| compound | system | theory | remark | result |
|---|---|---|---|---|
| Cl-covered Ni₂Al₃(101̄1) surface with Al termination (atomic Cl adlayer) | 1.21 nm² cell | r²SCAN+rVV10//rev-vdW-DF2 | not checked against measurements; the surface itself rearranges; at best metastable in rev-vdW-DF2; may be far too high, as forms that rebuild the surface were set aside | mean reaction energy per adsorbate for forming the adlayer from Cl₂(g), at 12.4 nm⁻² -2.12 eV |
| layer of N atoms on the Al/Cu-terminated (001) facet of η2-CuAl (lattice axes ordered b < c < a) | 1.23 nm² cell | optB88-vdW//rev-vdW-DF2 | not checked against measurements; the surface itself rearranges; may be far too high, as forms that rebuild the surface were set aside | mean reaction energy per adsorbate for forming the adlayer from N₂(g), at 8.1 nm⁻² -0.96 eV |